- Si vacancy with added 3 H near the interface of nitrided SiO2 on 4H-SiC(11-20), 2.2 Å into the 4H-SiC from interface 1: HSE06 (remark: one site in one model; the defect moves or rebonds away from this site; not checked against measurements) binding energy (positive if bound) relative to 3 free H atoms (Fermi level at the VBM of 4H-SiC) 9.41 eV
- Si-site vacancy with 3 H atoms added, near the interface of SiO2 on (001) Si (model 2), 2.7 Å into the Si from interface 1: HISS (remark: one site in one model; includes a wider rearrangement of the stack; not checked against measurements) binding energy of 3 H relative to free atoms (positive = bound), in charge state +1 before and after 9.24 eV, binding energy of 3 H relative to free atoms (positive = bound), in charge state 0 before and after 9.21 eV, binding energy of 3 H relative to free atoms (positive = bound), in charge state -1 before and after 8.50 eV, E_bind (positive = bound) referenced to 3 H atoms in vacuum, EF = EV of Si 9.24 eV, energy to remove 3 H atoms to the free-atom limit, Fermi level at the Si midgap 9.21 eV, Eb relative to 3 isolated H atoms (Eb > 0 if bound), EF at the conduction band minimum of Si 8.60 eV
- a Ga vacancy with added 3 H near the interface of amorphous Al2O3 on β-Ga2O3(-201), 2.3 Å into the β-Ga2O3 from interface 1: HISS (remark: one site in one model; includes a wider rearrangement of the stack; not checked against measurements) binding energy of 3 H relative to free atoms (positive = bound), in charge state 0 before and after 16.43 eV, binding energy (positive if bound) relative to 3 free H atoms (Fermi level at the VBM of β-Ga2O3) 12.22 eV
- V_Ga + 3H complex near the amorphous SiO2/amorphous InGaZnO4 interface, 2.6 Å into the amorphous InGaZnO4 from interface 1: HSE06 (remark: one site in one model; the defect moves or rebonds away from this site; includes a wider rearrangement of the stack; not checked against measurements) binding energy of 3 H relative to free atoms (positive = bound), in charge state +2 before and after 13.73 eV